First-principles data

r²SCAN gives cubic GeIrMnTi [F4̄3m] a largest longitudinal e of 0.62 C/m², a largest longitudinal d of 2.6 pC/N, a largest shear d of 4.5 pC/N, a size of hydrostatic d of 0.0 pC/N, a largest longitudinal g of 5.7 mV m/N and a largest thickness coupling k2 of 0.2 %.
r2SCAN + SOC predicts that monoclinic tantalum tetrachloride [C2/m] (remark: The undoped crystal's own electrons and holes change the coefficient by 10 μV/K or more up to 10¹⁹ per cm³ at 900 K, and the second set's often at heavier doping and lower temperature too. Those values, of which some even have their sign reversed, hang on the gap, and on giving electrons and holes the same relaxation time. r2SCAN usually makes a gap too narrow. HSE06 gives these bands a gap of 2.09 eV; The holes are so heavy that they may hop rather than move in bands, which the calculation assumes) has a undoped carriers of each sign (900 K) of 3.4e+17 per cm³.